Calculated properties

AlIrFe₆ [R3̄m] by PBEsol -> bulk modulus K 201 GPa
NbTa₅C₃ [P31m] by SCAN+rVV10 -> average volume per atom 14 A^3/atom
PdZr₂Si₂ [Immm], +3% [010] uniaxial strain, lateral dimensions fixed by optB88-vdW -> computed electronic band gap 0.0 eV
Be₄CsAs₃ [P4/mmm], under uniaxial strain of +3% in the [001] direction by B3PW91 -> computed electronic band gap 1.5 eV
Sc3Au2Zn2Ge2 [Cm] by HSE06 -> average DOS within approximately ±0.2 eV of the Fermi level 0.399 states/eV per atom
L10 CuAu [P4/mmm], biaxially strained by -4.5% in the (100) plane by PBEsol (remark: doubtful) -> ΔE vs. the undeformed cell 18.59 meV/atom
Al₄La₃Ge₂ [C2/m] by MACE-MPA-0 (machine-learned potential) (remark: without LO-TO splitting) -> highest Γ-point phonon frequency 391 cm-1
CsHSb₂MoO₉ [P2₁/c] by PBEsol -> Θ_D (elastic) 247.8 K